* Ag8Re (I4/mmm): AM05 (remark: doubtful: it includes the strain energy of another functional's geometry) formation energy 0.42 eV/atom
* KAsS2 (P-3m1): BEEF-vdW formation energy -0.57 eV/atom
* NaBiSeTe (R3m): DFT-PBEsol formation energy -0.62 eV/atom
* Al4CuAg2Pt (P3m1): DFT-PBEsol formation energy -0.34 eV/atom